Computed values

crystal  symmetry  system  method  remark  result
CH3C(CH2)CH3* → CH3C(CH2)CH2* + H* on the Si-terminated tetragonal WSi2(112) surface  -  -  rev-vdW-DF2  not checked against measurements  ΔE of reaction with adsorbates at infinite separation -0.36 eV
ferroelectric orthorhombic hafnium oxide  -  oxygen–hydrogen defect pair (O_i–H_i), charge +1, at a 3-fold site of O, C1 symmetry, local vibrational mode: the 2nd highest of 4, mainly a stretch of O-O  DFT (r2SCAN)  its lab check passed, but had no case like this; the structure may be metastable in r2SCAN  harmonic wavenumber shift Δν on substituting ¹⁸O for ¹⁶O at the defect's oxygen site -25.4 cm⁻¹; ν_harm(¹⁸O) − ν_harm(¹⁶O) for substitution of one oxygen atom 1.45 Å from the O of the defect -28.9 cm⁻¹
alpha-alumina  R-3c  mercury dopant on an aluminum site (Hg_Al), most stable geometry for each charge state  DFT (r2SCAN)  not checked against measurements  (+1/0) CTL above the VBM 1.04 eV; dε(+1/0)/dP, referenced to the VBM 5 meV/GPa; pressure derivative of the (+1/0) level depth below the conduction-band minimum 45 meV/GPa
a-InGaZnO (In:Ga:Zn = 1:1:2)  -  O atom (bonded to 2 In, 1 Ga and 1 Zn at 1.85 to 2.38 Å), quenched sample no. 5, free of defects  LAK on r2SCAN geometries  such values missed their lab check; a learned potential made the glass  ¹⁷O quadrupolar coupling constant C_Q 3.30 MHz
5-layer WS2 with AbA BcB AbA BaB AcA stacking  -  anion positions in capital letters, lowest atomic plane first  DFT (LDA)  not checked against measurements  interlayer spacing between layers 1 and 2 from the bottom (nearest atomic planes) 2.937 Å; interlayer spacing between layers 2 and 3 from the bottom (nearest atomic planes) 2.944 Å; interlayer spacing between layers 3 and 4 from the bottom (nearest atomic planes) 2.950 Å; interlayer spacing between layers 4 and 5 from the bottom (nearest atomic planes) 2.939 Å
the reaction Ni(CO)4* → Ni(CO)3* + CO* on Al/Ni-terminated NiAl(110) precovered with 4.3 CO per nm²  -  0.94 nm² cell  RPBE//rev-vdW-DF2  -  TS energy shift, covered minus clean surface, gas-referenced 0.30 eV
δ′-niobium nitride  -  r2SCAN-relaxed structure  DFT (r2SCAN)  -  v_F (Fermi-surface average) 4.93 ×10⁵ m/s
bare W(110) versus amorphous Si3N4 with 4.3 NH2 and 4.3 NH per nm²  -  initial uptake of MoCl5 after the inhibitor (dimethylamino)dimethyl(octyl)silane (100 Pa; a layer with a one-molecule gap in each cell wherever it stays), precursor at 10 Pa  transition-state theory on optB88-vdW//r2SCAN+rVV10 (no better than guessing on published processes)  r2SCAN+rVV10 missed its lab check on sticking probabilities; first steps on ideal surfaces, not a film's selectivity; one patch of a glass that a learned potential made; the slab has a lower form; this approach missed its lab check on selectivity; uptake on Si3N4 may be too high; uptake on W(110) may be too high  log10[uptake rate on W(110) / uptake rate on Si3N4] at 250 °C 0.0